Calculated properties

PBEsol + a Boltzmann size-effect model run on half-Heusler NiSbZn, single-crystalline, specularity parameter p = 0, average over crystal orientations (remark: not checked against measurements; its bulk resistivity comes from a calculation that missed its lab check) finished: electrical resistivity as a 5 nm thin film at 295 K = 16.8 micro-ohm cm, electrical resistivity as a 10 nm thin film at 295 K = 12.3 micro-ohm cm, electrical resistivity as a 20 nm thin film at 295 K = 9.94 micro-ohm cm, electrical resistivity as a 50 nm thin film at 295 K = 8.48 micro-ohm cm